Simulation summary

At the PET-OMat-S (machine-learned potential) level, SnSi9 (space group I-4) shows a frequency of the lowest Γ-point optical mode (negative values denote imaginary frequencies) of 123.9 cm-1.
According to vdW-DF-cx, rutile GeO₂ (space group P4₂/mnm, no. 136) (remark: doubtful: the differences between the cells may be largely numerical noise or rounding) has a frequency of the lowest Γ-point optical mode (negative values denote imaginary frequencies) of 87.16 cm-1.
According to DFT-PBEsol, Cu₂GaO₄Sc (space group C2/m, no. 12) has a frequency of the lowest Γ-point optical mode (negative values denote imaginary frequencies) of 75.62 cm-1, an orientationally averaged electronic relative permittivity εr,∞ of 6.100 and an isotropically averaged refractive index n(λ → ∞) of 2.470.
According to PET-MAD-S 1.6 (machine-learned potential), GeSi₃TiV (space group C2, no. 5) has a frequency of the lowest Γ-point optical mode (negative values denote imaginary frequencies) of 156.0 cm-1.
At the PBE+D3 level, InSe (space group R3m, no. 160) (+1.5% (0001) biaxial strain) shows a frequency of the lowest Γ-point optical mode (negative values denote imaginary frequencies) of 39.14 cm-1.
At the DFT-PBEsol level, CuGaO₂ (space group P6₃/mmc, no. 194) (in the CuInO₂ lattice) shows a frequency of the lowest Γ-point optical mode (negative values denote imaginary frequencies) of 51.11 cm-1.
At the PET-OMat-S (machine-learned potential) level, C₂WZr (space group P-6m2, no. 187) shows a frequency of the lowest Γ-point optical mode (negative values denote imaginary frequencies) of 139.1 cm-1.
According to PET-OMat-S (machine-learned potential), Si5C3 (space group P-43m) (+1.5% biaxial strain in the (001) plane) has a frequency of the lowest Γ-point optical mode (negative values denote imaginary frequencies) of 252.0 cm-1.
At the LCBOP (force field) level, lonsdaleite (C) (space group P6₃/mmc, no. 194) (-2% (0001) biaxial strain) shows a frequency of the lowest Γ-point optical mode (negative values denote imaginary frequencies) of 719.8 cm-1.
At the DFT-PBEsol level, GeSi₅ (space group Imm2, no. 44) (under 8 GPa pressure) shows a frequency of the lowest Γ-point optical mode (negative values denote imaginary frequencies) of 98.41 cm-1.
At the DFT-PBE level, ordered AlAs₀.₇₅Sb₀.₂₅ (space group Pmm2, no. 25) (-2.4% (100) biaxial strain) shows a frequency of the lowest Γ-point optical mode (negative values denote imaginary frequencies) of 65.22 cm-1.
According to SevenNet-l3i5 (machine-learned potential), AlRu (space group P-6m2, no. 187) has a frequency of the lowest Γ-point optical mode (negative values denote imaginary frequencies) of 226.8 cm-1.
According to DFT-PBE, BiCaReSb (space group I4/mmm, no. 139) has a frequency of the lowest Γ-point optical mode (negative values denote imaginary frequencies) of -98.43 cm-1.
At the DFT-PBEsol level, Al₂S₃ (space group Cc, no. 9) (in the Ga₂S₃ lattice) shows a frequency of the lowest Γ-point optical mode (negative values denote imaginary frequencies) of 73.03 cm-1, an orientationally averaged electronic relative permittivity εr,∞ of 5.127 and an isotropically averaged refractive index n(λ → ∞) of 2.264.
According to SevenNet-0 (machine-learned potential), C₂ClSc₃ (space group P-3m1, no. 164) has a frequency of the lowest Γ-point optical mode (negative values denote imaginary frequencies) of 113.5 cm-1.
At the PBE+D3(BJ) level, IrSe₂ (space group P-3m1, no. 164) shows a frequency of the lowest Γ-point optical mode (negative values denote imaginary frequencies) of 154.6 cm-1.